Computed values

Formula  Method  Remark  Result
O-site N dopant in amorphous InGaZnO (In/Ga/Zn = 4/2/3)  r²SCAN  a learned potential made the glass; not checked against measurements, and a related check on crystals missed  σ of ε(+1/-1) over sites 0.18 eV; site-to-site spread (1σ) in the (+1/-1) defect level position above E_v 0.20 eV
O interstitial in amorphous In-Ga-Zn-O (In:Ga:Zn = 2:1:1)  HSE06 (relaxed in HSE06)  a learned potential made the glass; not checked against measurements, and a related check on crystals missed  σ of ε(0/-2) over sites 0.21 eV; σ of ε(0/-1) over sites 0.31 eV; σ of ε(-1/-2) over sites 0.25 eV; site-to-site spread (1σ) in the (0/-2) defect level position above E_v 0.20 eV; site-to-site spread (1σ) in the (0/-1) defect level position above E_v 0.30 eV; site-to-site spread (1σ) in the (-1/-2) defect level position above E_v 0.25 eV
chlorine substituting for oxygen in amorphous InGaZnO4  HSE  a learned potential made the glass; not checked against measurements; some of its traps are shallow in r2SCAN, and may ionise in a larger cell  σ of ε(+1/-1) over sites 0.41 eV
H_i defect in amorphous In-Ga oxide, cation ratio In:Ga = 1:1  HSE06 (relaxed in HSE06)  a learned potential made the glass; not checked against measurements; the RPA puts such levels lower in energy; some of its traps are shallow in r2SCAN, and may ionise in a larger cell  σ of ε(+1/-1) over sites 0.17 eV; site-to-site variation (standard deviation) of the +1/-1 level, after any energetically favorable hop at each charge 0.16 eV
O interstitial in amorphous In-Ga-Zn-O (In:Ga:Zn = 1:1:4)  DD-PBE0  a learned potential made the glass; not checked against measurements, and a related check on crystals missed  σ of ε(0/-2) over sites 0.27 eV; site-to-site spread (1σ) in the (0/-2) defect level position above E_v 0.26 eV
O_i defect in amorphous Ga-Zn oxide, cation ratio Ga:Zn = 1:5  DD-PBE0  a learned potential made the glass; not checked against measurements, and a related check on crystals missed  σ of ε(0/-2) over sites 0.11 eV; site-to-site spread (1σ) in the (0/-2) defect level position above E_v 0.12 eV
O-site Cl dopant in amorphous InGaZnO (In/Ga/Zn = 2/3/1)  HISS  a learned potential made the glass; not checked against measurements; some of its traps are shallow in r2SCAN, and may ionise in a larger cell  σ of ε(+1/-1) over sites 0.45 eV
two H trapped at one O vacancy in amorphous In–Zn–O with an In:Zn cation ratio of 5:1  DD-PBE0  a learned potential made the glass; not checked against measurements  σ of ε(+2/0) over sites 0.18 eV; site-to-site variation (standard deviation) of the +2/0 level, after any energetically favorable hop at each charge 0.18 eV
interstitial H in amorphous In-Ga oxide (In:Ga = 1:5)  DD-PBE0  a learned potential made the glass; not checked against measurements  intersite standard deviation of the (+1/-1) level position (hydride centres only in the -1 state) 0.20 eV
N on O's site in amorphous In-Ga-Zn oxide (In:Ga:Zn = 2:2:1)  HSE  a learned potential made the glass; not checked against measurements, and a related check on crystals missed  σ of ε(+1/-1) over sites 0.20 eV; site-to-site spread (1σ) in the (+1/-1) defect level position above E_v 0.22 eV
O interstitial in amorphous In-Ga-Zn-O (In:Ga:Zn = 4:1:1)  r²SCAN  a learned potential made the glass; not checked against measurements, and a related check on crystals missed  σ of ε(0/-2) over sites 0.24 eV; site-to-site spread (1σ) in the (0/-2) defect level position above E_v 0.23 eV
vacant O site in amorphous Ga–Zn oxide (Ga:Zn = 1:2)  HSE  a learned potential made the glass; not checked against measurements; the RPA puts such levels lower in energy  σ of ε(+2/0) over sites 0.25 eV; site-to-site variation (standard deviation) of the +2/0 level, after any energetically favorable hop at each charge 0.23 eV; σ of the (+2/0) transition level over sites, same site for both charge states 0.23 eV
N on O's site in amorphous In-Zn oxide (In:Zn = 2:1)  HISS  a learned potential made the glass; not checked against measurements, and a related check on crystals missed; a single hole may be bound too weakly  σ of ε(+1/0) over sites 0.53 eV; σ of ε(0/-1) over sites 0.33 eV; site-to-site spread (1σ) in the (+1/0) defect level position above E_v 0.51 eV; site-to-site spread (1σ) in the (0/-1) defect level position above E_v 0.33 eV
O vacancy filled by one H in amorphous In-Ga-Zn oxide, In:Ga:Zn atomic ratio 3:1:2  HSE06 (relaxed in HSE06)  a learned potential made the glass; not checked against measurements; the RPA puts such levels lower in energy; leaves out sites that trap nothing; some of its traps are shallow in r2SCAN, and may ionise in a larger cell  σ of ε(+1/-1) over sites 0.31 eV
N on O's site in amorphous In2O3  r²SCAN  a learned potential made the glass; not checked against measurements, and a related check on crystals missed; a single hole may be bound too weakly  σ of ε(+1/0) over sites 0.41 eV; σ of ε(0/-1) over sites 0.36 eV; site-to-site spread (1σ) in the (+1/0) defect level position above E_v 0.44 eV; site-to-site spread (1σ) in the (0/-1) defect level position above E_v 0.37 eV
O-site F dopant in amorphous InGaZnO (In/Ga/Zn = 1/2/1)  r²SCAN  a learned potential made the glass; not checked against measurements; some of its traps are shallow in r2SCAN, and may ionise in a larger cell  σ of ε(+1/-1) over sites 0.22 eV
two H trapped at one O vacancy in amorphous Ga–Zn–O with an Ga:Zn cation ratio of 1:1  HSE06 (relaxed in HSE06)  a learned potential made the glass; not checked against measurements; the RPA puts such levels lower in energy  σ of ε(+2/0) over sites 0.28 eV; site-to-site variation (standard deviation) of the +2/0 level, after any energetically favorable hop at each charge 0.19 eV
V_O in a-In-Ga-Zn-O (In:Ga:Zn = 2:1:3)  HSE06 (relaxed in HSE06)  a learned potential made the glass; not checked against measurements; the RPA puts such levels lower in energy; leaves out sites that trap nothing; some of its traps are shallow in r2SCAN, and may ionise in a larger cell  σ of ε(+2/0) over sites 0.36 eV; site-to-site variation (standard deviation) of the +2/0 level, after any energetically favorable hop at each charge 0.30 eV; σ of the (+2/0) transition level over sites, same site for both charge states 0.30 eV
O-site Cl dopant in amorphous InGaZnO (In/Ga/Zn = 1/3/2)  DD-PBE0  a learned potential made the glass; not checked against measurements; some of its traps are shallow in r2SCAN, and may ionise in a larger cell  σ of ε(+1/-1) over sites 0.30 eV
O-site N dopant in amorphous InGaZnO (In/Ga/Zn = 5/1/6)  HSE06 (relaxed in HSE06)  a learned potential made the glass; not checked against measurements, and a related check on crystals missed  σ of ε(+1/-1) over sites 0.31 eV; σ of ε(+1/0) over sites 0.44 eV; σ of ε(0/-1) over sites 0.35 eV; site-to-site spread (1σ) in the (+1/-1) defect level position above E_v 0.31 eV; site-to-site spread (1σ) in the (+1/0) defect level position above E_v 0.43 eV; site-to-site spread (1σ) in the (0/-1) defect level position above E_v 0.37 eV
an O vacancy in amorphous In-Zn oxide (In:Zn = 1:5)  HSE  a learned potential made the glass; not checked against measurements; the RPA puts such levels lower in energy; some of its traps are shallow in r2SCAN, and may ionise in a larger cell  σ of ε(+2/0) over sites 0.34 eV; site-to-site variation (standard deviation) of the +2/0 level, after any energetically favorable hop at each charge 0.31 eV; σ of the (+2/0) transition level over sites, same site for both charge states 0.30 eV
O-site N dopant in amorphous InGaZnO (In/Ga/Zn = 3/1/1)  HSE06 (relaxed in HSE06)  a learned potential made the glass; not checked against measurements, and a related check on crystals missed  σ of ε(+1/-1) over sites 0.32 eV; σ of ε(+1/0) over sites 0.31 eV; σ of ε(0/-1) over sites 0.40 eV; site-to-site spread (1σ) in the (+1/-1) defect level position above E_v 0.28 eV; site-to-site spread (1σ) in the (+1/0) defect level position above E_v 0.27 eV; site-to-site spread (1σ) in the (0/-1) defect level position above E_v 0.38 eV
O-site N in amorphous In-Zn mixed oxide ([In]:[Zn] = 1:3)  HISS  a learned potential made the glass; not checked against measurements, and a related check on crystals missed; a single hole may be bound too weakly  σ of ε(+1/0) over sites 0.42 eV; σ of ε(0/-1) over sites 0.33 eV; site-to-site spread (1σ) in the (+1/0) defect level position above E_v 0.43 eV; site-to-site spread (1σ) in the (0/-1) defect level position above E_v 0.34 eV
two H trapped at one O vacancy in amorphous In–Ga–O with an In:Ga cation ratio of 2:1  HISS  a learned potential made the glass; not checked against measurements  σ of ε(+2/0) over sites 0.19 eV; site-to-site variation (standard deviation) of the +2/0 level, after any energetically favorable hop at each charge 0.22 eV